Computed values

AgCu₃V₄O₁₂ (Im-3) by DFT (r2SCAN) → C11 440 GPa, C12 142 GPa, C44 96.4 GPa
Ba₃Au₈Ga₃ (C2/m) by DFT (r2SCAN) → calculated energy gap including spin-orbit interaction 0.00 eV
Cr₂CoB₂ (Cmmm) by DFT (r2SCAN) → bare Drude plasma energy 3.63 eV, smallest principal Drude plasma energy ħω_p 2.90 eV, energy of the lowest-lying plasmon 23.74 eV, αs (opaque sample) 45 %, daylight transmission at 10 nm thickness 19 %, width of the energy range where the principal components of Re ε differ in sign 0.00 eV
Sr₂Cu₂SbAs (P-6m2) by DFT (r2SCAN) → volume per atom 24.2 A^3/atom
LuBiO₃ (R3c) by DFT (r2SCAN) → Bader partial charge averaged over Lu sites 2.19 e, Bader partial charge averaged over Bi sites 1.87 e, Bader partial charge averaged over O sites -1.35 e
LaTiO₃Br (C2/m) by r²SCAN shifted to the HSE06 gap → E_onset (direct absorption, α = 1/μm) 4.57 eV, calculated onset–gap separation (E_onset − E_gap) 0.00 eV, E_onset (direct absorption, α = 10/μm) 4.88 eV, direct optical absorption coefficient α at λ = 589 nm 0.00 per μm, ideal solar cell efficiency η (thickness L = 0.5 μm, direct absorption) 0.0 %
Nd₂Zr₂O₅S₂ (I4/mmm) by DFT (r2SCAN) → energy separation between the two highest valence bands 0.00 eV
Cs₂RbAlCl₆ (Fm-3m) by r²SCAN+rVV10 → highest nuclear quadrupole resonance frequency of chlorine 9.48 MHz
CoRh₂Ir₈ (C2/m) by DFT (r2SCAN) → DOS at EF with SOC 0.96 per eV per atom, atomisation energy per atom including spin-orbit effects 6.04 eV/atom
Zr₂Cu₃AuAl₂ (P3m1) by DFT (r2SCAN) → ⟨V_Bader⟩(Zr) 14.3 Å³, ⟨V_Bader⟩(Cu) 17.6 Å³, ⟨V_Bader⟩(Au) 26.3 Å³, ⟨V_Bader⟩(Al) 10.6 Å³
BiCrBr6 (C2) by r²SCAN+U+rVV10 → magnetic polarization J 0.14 T
Ba₃ZnGa (Cmcm) by r²SCAN+rVV10 → closest Ba–Ga contact distance 3.41 Å, closest Ba–Zn contact distance 3.42 Å